Calculated properties

We ran DFT-HSE06 on Ca2(O2)F2 [P-3m1] and found that its calculated VBM–CBM gap is 5.56 eV.

We ran DFT-r2SCAN on In2GeS [I-42d] and found that its calculated VBM–CBM gap is 0.34 eV.

We ran DFT-r2SCAN on Mg16Al13 [I-43m] and found that its calculated VBM–CBM gap is 0.00 eV.

When YSc3O6 [P2_1/m] is calculated with DFT-HSE06, the calculated VBM–CBM gap is 4.27 eV.

When AgCdAlTe3 [C222_1] is calculated with r²SCAN+rVV10, the calculated VBM–CBM gap is 1.46 eV.

When ZrNiGe [Pnma] is calculated with DFT-r2SCAN, the calculated VBM–CBM gap is 0.00 eV.

We ran DFT-HSE06 on Li2ZnSiTe4 [I-4] and found that its calculated VBM–CBM gap is 2.35 eV.

We ran DFT-HSE06 on BiGaO4 [P2/c] and found that its calculated VBM–CBM gap is 1.31 eV.

We ran DFT-HSE06 on ScTe2 [Immm] and found that its calculated VBM–CBM gap is 0.00 eV.

When Na6Be8O11 [P-1] is calculated with DFT-HSE06, the calculated VBM–CBM gap is 5.35 eV.

We ran DFT-HSE06 on As2S5 [Fdd2] and found that its calculated VBM–CBM gap is 3.06 eV. In experiments on As2S5 (amorphous), the optical gap is 2.2 eV (optical absorption edge).

When Na2BaTa2O7 [I4/mmm] is calculated with DFT-HSE06, the calculated VBM–CBM gap is 3.56 eV.

We ran DFT-HSE06 on Ba3In2O5F2 [I4/mmm] and found that its calculated VBM–CBM gap is 3.22 eV.

We ran r²SCAN+rVV10 on LiBrO4 [I-4] and found that its calculated VBM–CBM gap is 4.56 eV.

When TiV2O4 [Cmmm] is calculated with r²SCAN+U, the calculated VBM–CBM gap is 0.85 eV.

When BaSr3Si4O12 [C2] is calculated with DFT-r2SCAN, the calculated VBM–CBM gap is 5.29 eV.